Simulation summary

rev-vdW-DF2 predicts that Ir(CH2CHCH2)(CO)2(a) → Ir(CO)2(a) + CH2CHCH2(a) on the iridium (100) surface (remark: this method puts whole depositions too far uphill) has a reaction energy (each species adsorbed separately) of -0.34 eV.